Computed values

Crystal, Case, Functional, Remark, Result
F-43m SiGe containing 2.2×10²⁰ cm⁻³ of Sn_Si defects (0.926% of Si sites), "ordered alloy, neutral dopants in a periodic supercell, undoped r2SCAN lattice parameters", r²SCAN, not checked against measurements, average linear lattice strain if the cell were allowed to relax 0.089 %; dopant-induced linear strain normalized to dopant density 4.09 Å^3; calculated bandgap variation arising from impurity-induced lattice strain alone 0.004 eV
gas-phase dissociative ionization e⁻ + ZrCl3(OSiMe3) → ZrCl3 + OSiMe3⁺ (rearranged) + 2 e⁻, -, B2GP-PLYP-D3(BJ)//ωB97X-D3(BJ), not checked against measurements, thermochemical threshold at 0 K 11.87 eV
amorphous InGaZnO4 quenched at 3 K/ps, "O atom (bonded to 3 In and 1 Ga; 3.81 Å from the defect) at an O vacancy holding one H (charge -1; as H on metal; the missing O was bonded to 2 In and 1 Ga; nearest metals Ga at 1.5 Å, In at 1.8 Å, In at 2.3 Å, Zn at 3.1 Å and Zn at 3.2 Å)", HSE06 on r2SCAN geometries, "such values missed their lab check; a learned potential made the glass; it may ionize in a larger cell; metals trap two of the electrons, and in HSE06 such forms are almost never as stable as charge +1", ¹⁷O NMR quadrupolar coupling parameter C_Q -2.59 MHz
the aqueous reaction NH3 + In(OH)2(OIn(OH)2(H2O))(H2O) → In(OH)2(NH2)(H2O) + In(OH)3(H2O), "undissociated molecules at 1 mol/L in pure water, no explicit solvent", LC-ωPBE-D3(BJ)/SMD//B3LYP-D4, checked against only a few measurements, reaction free energy at 25 °C -6.9 kJ mol⁻¹